At the r2SCAN with semicore states level, a Ga atom (bonded to 4 O at 1.84 to 1.93 Å) in low-density amorphous InGaZnO<sub>4</sub> (4.75 g/cm³) (defect-free, quenched sample 2) (remark: such values missed their lab check; a learned potential made the glass) shows a quadrupole coupling C_Q of ⁷¹Ga of 38.4 MHz.